Computed values

We ran r2SCAN shifted to the HSE06 gap on ScTaCo<sub>2</sub>Sb<sub>2</sub> in Pmn2<sub>1</sub> and found that its long-wavelength refractive index is 4.04, its high-frequency dielectric constant is 16.3, its refractive index n (λ = 589 nm) is 5.57, its zero-frequency electronic birefringence Δn(0) is 0.025, its Δn at 589 nm is 0.285 and its direct absorption onset at α = 1 μm⁻¹ is 1.80 eV.